We ran r2SCAN on the (121) surface of Ca2Ni3Si5 (space group Ibam) (no spin) and found that its surface energy per unit area is 1.37 J m⁻².

When the (0001) surface of InTe (space group P63/mmc) is calculated with r2SCAN+rVV10, the surface energy per unit area is 0.12 J m⁻².

We ran r2SCAN on LaNiCuSn2 (space group P4/nmm) and found that its width of the hyperbolic energy window is 0.00 eV, its chroma in the L*a*b* color space is 3, its CIELAB L* is 72, its a* (+ red, − green) is 0.00, its yellowness (b*) is 3 and its lowest of the three principal plasma energies is 3.96 eV.

We ran HSE06 on MgMoN2 (space group P63/mmc) (temperature: 300) and found that its BTE-predicted c-direction phonon thermal conductivity κ_ph at 300 K in HSE06 is 31.83 W m-1 K-1.